1. intermetallic TiV₃ (P4/nmm): PBEsol (remark: without LO-TO splitting) ω_max(Γ) 266 cm⁻¹
2. strontium magnesium palladium silicide SrMgPdSi₂ (I4̄m2): PBEsol (remark: without LO-TO splitting) ω_max(Γ) 388 cm⁻¹
3. intermetallic Ba₃Pd₂Zn₄ (C2/m): LDA (remark: without LO-TO splitting) ω_max(Γ) 181 cm⁻¹
4. Co2Ag2Cu (C2/m): EAM (force field) (remark: without LO-TO splitting) ω_max(Γ) 227 cm⁻¹
5. intermetallic Ti₂Ta₂Zn (Fmmm): PET-OMat-S (machine-learned potential) (remark: without LO-TO splitting) ω_max(Γ) 228 cm⁻¹
6. ZrTiAs2 (P63mc): PET-MAD-S 1.6 (machine-learned potential) (remark: without LO-TO splitting) ω_max(Γ) 274 cm⁻¹
7. intermetallic Cu₄Zn₃Al₂ (P3̄m1): PET-OMat-S (machine-learned potential) (remark: without LO-TO splitting) ω_max(Γ) 274 cm⁻¹
8. Hf5TiN5 (C2/m): PET-OMAD-S (machine-learned potential) (remark: without LO-TO splitting) ω_max(Γ) 576 cm⁻¹